DFT results

[r²SCANh] hexagonal InGaS3 in P61: magnetic moment per atom = 0.00 μ_B/atom